DD-PBE0 on HSE06 geometries run on wurtzite AlN (P63mc), Al on N's site, charge 0, spin 1, about C3v symmetry, nucleus: Al with 3 N at 1.90 Å and 1 Al at 2.29 Å, 2.29 Å from the atom with the most spin (remark: the isotropic part lacks core polarization) finished: isotropic ²⁷Al hyperfine coupling a = -19.2 MHz, axial ²⁷Al hyperfine coupling b (A∥ = a + 2b) = -0.95 MHz
PBEsol on HSE06 geometries run on α-Al2O3, O_i-O_i pair, charge +1, spin 1/2, about C1 symmetry, nucleus: Al with 5 O at 1.77 to 2.11 Å, 2.48 Å from the atom with the most spin (remark: the isotropic part lacks core polarization) finished: isotropic ²⁷Al hyperfine coupling a = -2.67 MHz, axial ²⁷Al hyperfine coupling b (A∥ = a + 2b) = 0.71 MHz